{"compound": "monoclinic ZrO2", "system": "Cd replacing Zr (CdZr), charge -1, spin 1/2, about C1 symmetry, nucleus: Zr with 7 O at 1.99 to 2.32 Å, 4.71 Å from the atom with the most spin", "method": "r2SCAN on HSE06 geometries", "remark": "this charge is never the stable one; the isotropic part lacks core polarization; in a test radical the isotropic part was over 25% off the all-electron value", "axial ⁹¹Zr hyperfine coupling b (A∥ = a + 2b) [MHz]": -1.31}